DFT-PBEsol run on ZrO2 (space group P42/nmc) finished: wavenumber of the lowest-lying optical phonon at the Brillouin zone centre (negative if imaginary) = 117.5 cm^-1, mean high-frequency relative permittivity = 5.594, polarization-averaged long-wavelength refractive index = 2.365, double refraction (ne − no) = -0.126; vs measured: electronic permittivity 4.9 (tetragonal, average over directions); ZrO2 (phase not stated): size of the birefringence 0.07; ZrO2 (tetragonal, P42/nmc): refractive index 2.05 (film, visible region, approximate)
DFT-PBE run on BeZnS2 (space group I-42d) finished: static dielectric constant ε0 = 9